DFT results

When MoWMnAl (space group #216) is calculated with SevenNet-0 (machine-learned potential), the cell volume per atom is 14.6 Å3/atom.
We ran hybrid DFT (HSE06) on Ba₃SiS₂O₃ (space group #160) and found that its cell volume per atom is 23.7 Å3/atom.
We ran HSE06+D3 on Zr₄SO₃H₄Br₄ (space group #160) and found that its cell volume per atom is 16.5 Å3/atom.
When TiRuO₄ (space group #14) is calculated with DFT (PBEsol), the cell volume per atom is 10.3 Å3/atom.